First-principles data

Al2CaO4 (#11), cerium-for-calcium substitution (CeCa), 1 in every 4 substituted | PBEsol+U | net spin magnetization integrated over the cell: 2 μ_B | largest atomic spin magnetic moment: 1.215 μ_B
Na2KAsI6 (#146), germanium-for-arsenic substitution (GeAs), 1 in every 4 substituted | r2SCAN | net spin magnetization integrated over the cell: 1 μ_B | largest atomic spin magnetic moment: 0.171 μ_B